Si3N4 (amorphous, 4.3 NH2 + 4.3 NH per nm²), surface N atom (bonded to H and Si, and to C of the adsorbate; 0.5 Å below the adsorbate-free surface's top heavy atom) beside reacted 3-hexyne (inserted into a surface Si-N bond), coverage 0.86 per nm² / r²SCAN+rVV10 (remark: one small patch, and a learned potential made the glass; the surface is metastable, as it has a lower form; other products may be lower) / d(N–H): 1.01 Å / d(N–Si): 1.74 Å / N–C bond length to the adsorbate: 1.38 Å
silanol-terminated SiO2 (α-cristobalite, (101) face) with 4.9 single ≡Si–OH sites per nm², N atom (in H2MgN; bonded to 2 H and Mg) of the adsorbed product of the step O-Mg(C5H5)* + NH3 → O-Mg(NH2)* + CpH (earlier: MgCp2 binds at O-H and loses Cp as CpH), coverage 0.61 per nm² / r²SCAN+rVV10 (remark: the product may have lower forms) / d(N–H): 1.01 Å / d(N–Mg): 1.90 Å / z − z(top heavy atom of the adsorbate-free surface): 2.7 Å